Simulation summary

crystal; symmetry; functional; density [g/cm³]; energy above competing phases [meV/atom]; cohesive energy [eV/atom]; states at Fermi level [per eV per atom]
Ga5As3Te3; Pmm2; r²SCAN+rVV10; 5.50; 17; 3.28; 0.01